Calculated properties

Task: estimate the HSE06 result for Ca$_2$VO$_3$ in P-3m1.
Answer: computed band-gap energy 3.13 eV

Q: What does r²SCAN give for SrCu$_3$Se$_3$ in R-3?
A: The ρλ figure of merit along the worst transport axis is 63.7 ×10⁻¹⁶ Ω m².

Task: estimate the r²SCAN result for CaAlTaO$_5$ in P2$_1$/c.
Answer: hole effective mass at 2° from [10−1] 2.2 m₀, hole effective mass at 6° from [101] 2.6 m₀ and b-axis hole effective mass 7.3 m₀

Q: What does r²SCAN give for orthorhombic ReO$_2$?
A: The average electron effective mass is 1.30 m₀.

Task: estimate the r²SCAN result for NbRu$_2$Zn in Fm-3m.
Answer: colour parameter L* 79, CIE a* 2, yellowness (b*) -4 and chroma C* 4

Task: estimate the HSE06 result for Ba$_3$W$_2$O$_9$ in R-3c.
Answer: computed band-gap energy 5.03 eV

Q: What does r2SCAN+U give for Ra2CuMn(P2O7)2 in P1?
A: The number of electrons in occupied 3d states per Cu atom is 9.2, the barycentre of the filled part of the Cu 3d band referenced to the valence band edge E$_v$ is -2.73 eV, the number of electrons in occupied 3d states per Mn atom is 5.2, the barycentre of the filled part of the Mn 3d band referenced to the valence band edge E$_v$ is -2.31 eV, the number of electrons in occupied 3p states per P atom is 1.1 and the barycentre of the filled part of the P 3p band referenced to the valence band edge E$_v$ is -6.51 eV.

Q: What does r²SCAN give for Cr$_2$Rh$_5$ in C2/c?
A: The average volume of chromium atoms by Bader partitioning is 9.9 Å^3 and the average volume of rhodium atoms by Bader partitioning is 15.0 Å^3.

Q: What does r2SCAN+U give for CuHgPuO$_5$ in C2/c?
A: The average volume of copper atoms by Bader partitioning is 11.7 Å^3, the average volume of mercury atoms by Bader partitioning is 23.1 Å^3, the average volume of plutonium atoms by Bader partitioning is 14.0 Å^3 and the average volume of oxygen atoms by Bader partitioning is 14.4 Å^3.

Task: estimate the r²SCAN result for Co$_4$IrAl$_5$ in P4/mmm.
Answer: incompressibility 196 GPa

Task: estimate the r²SCAN result for Zr$_2$Ti$_2$GaC$_3$ in P6$_3$/mmc.
Answer: V/N 13.6 A^3/atom

As measured, AgZn3 (P63/mmc) has a formation enthalpy of -21.8 kJ/mol (298 K).
Q: What does r²SCAN give for AgZn$_3$ in P-6m2?
A: The E$_f$ is -0.02 eV atom⁻¹.

Q: What does r²SCAN give for LaCo2Ga in R-3m?
A: The Fermi-level DOS projected onto La 5d orbitals (per eV per La atom) is 0.47, the Fermi-level DOS projected onto La 4f orbitals (per eV per La atom) is 0.048, the Fermi-level DOS projected onto Co 3d orbitals (per eV per Co atom) is 0.48, the Fermi-level DOS projected onto Ga 4s orbitals (per eV per Ga atom) is 0.013 and the Fermi-level DOS projected onto Ga 4p orbitals (per eV per Ga atom) is 0.23.

Task: estimate the r²SCAN result for Nb2RuSi2 in C2/m.
Answer: E$_f$ -0.66 eV atom⁻¹

Task: estimate the HSE06 result for C15H9NO4S in P-1.
Answer: computed band-gap energy 3.16 eV

Task: estimate the r2SCAN+rVV10 result for Ba$_2$Pd$_2$As in C2/m.
Answer: minimum palladium–arsenic bond distance d$_{min}$ 2.52 angstrom and minimum barium–palladium bond distance d$_{min}$ 3.12 angstrom

Task: estimate the r²SCAN result for TiCo4Ga3 in I4/mmm.
Answer: ε″ (interband, 0.5 eV) 16, ε″ (interband, 0.75 eV) 17, ε″ (interband, 1 eV) 17, ε″ (interband, 1.25 eV) 18, ε″ (interband, 1.5 eV) 19 and ε″ (interband, 2 eV) 20

Q: What does r²SCAN give for Ca$_2$Cu$_3$Ge in P6$_3$/mmc?
A: The average QTAIM charge of Ca is 1.30 e, the average QTAIM charge of Cu is -0.54 e and the average QTAIM charge of Ge is -0.98 e.

Q: What does r2SCAN+rVV10 give for C$_{12}$H$_{18}$MoS$_6$ in P-1?
A: The minimum carbon–hydrogen bond distance d$_{min}$ is 1.09 angstrom, the distance between nearest carbon atoms is 1.38 angstrom, the minimum carbon–sulfur bond distance d$_{min}$ is 1.71 angstrom and the minimum molybdenum–sulfur bond distance d$_{min}$ is 2.36 angstrom.

Q: What does r2SCAN+rVV10 give for SrGdCuTeS$_2$ in Cmcm?
A: The V/N is 25.8 A^3/atom.

Task: estimate the r²SCAN result for KTlCa2F8 in Pmmm.
Answer: number of electrons in occupied 2p states per F atom 5.7 and barycentre of the filled part of the F 2p band referenced to the valence band edge E$_v$ -1.96 eV

Q: What does r²SCAN give for PbCdZnF6 in P-31c?
A: The magnitude of e²qQ/h at the Zn site is 1.93 MHz, the highest zero-field quadrupole resonance frequency of the Zn nuclei is 0.579 MHz, the electric field gradient V$_{zz}$ at F is -6.25 ×10²¹ V/m² and the F-site field-gradient asymmetry parameter is 0.24.

Q: What does r²SCAN give for Mn6AlP4 in P-6m2?
A: The d ln M/d ln V is 1.55 and the bulk modulus B is 112 GPa.

Q: What does r2SCAN with spin–orbit coupling give for In10SnS14 in Pm?
A: The energy separation of the spin-split valence bands is 0.00 meV, the linear-in-k valence-band spin-splitting parameter is 0.06 eV Å and the CB spin splitting is 0.00 meV.

Task: estimate the r2SCAN+rVV10 result for Ag$_3$TcI$_2$Cl$_6$ in C2/m.
Answer: ω$_p$ 1.28 eV, rms Fermi velocity ⟨v_F²⟩^(1/2) 2.12 ×10⁵ m/s, ρλ 66.2 ×10⁻¹⁶ Ω m², smallest intraband plasma frequency 0.81 eV, maximum plasma frequency 1.48 eV and product of resistivity and electron mean free path along the most favourable axis 47.6 ×10⁻¹⁶ Ω m²

Q: What does r2SCAN+rVV10 give for Fe2NbTe3 in P21/m?
A: The Nb spin moment magnitude (with SOC) is 0.54 μB and the total m$_s$ (with SOC) is 4.75 μB per formula unit.

Task: estimate the r²SCAN result for LaCuGeF in P4/nmm.
Answer: shear modulus G 49.1 GPa, elastic modulus (E) 126 GPa, Poisson's ratio 0.28, D$_{calc}$ 6.91 g/cm3, bulk modulus B 97.0 GPa and universal elastic anisotropy (A$_U$) 0.46

Task: estimate the r2SCAN+U+rVV10 result for KCdNiCl6 in C2.
Answer: hole eff. mass (a direction) 8.8 m₀ and b-axis hole effective mass 23 m₀

Task: estimate the r2SCAN+rVV10 result for K$_3$Cr$_2$VTe$_6$ in C2/m.
Answer: saturation magnetisation μ_0M_s 0.27 T and degree of spin polarisation at the Fermi energy 91 %

Q: What does r²SCAN give for LaNiPt2Al4 in R-3m?
A: The reflectance at 450 nm is 45 %, the reflectance at 550 nm is 43 %, the reflectance at 633 nm is 49 % and the reflectance at 650 nm is 51 %.

Q: What does r²SCAN give for Sc$_{10}$Si$_3$As$_3$ in P-62m?
A: The ε″ (interband, 3 eV) is 12 and the ε″ (interband, 5 eV) is 9.1.

Q: What does r²SCAN give for Ca$_3$CuZn$_8$ in R3m?
A: The V/N is 18.0 A^3/atom.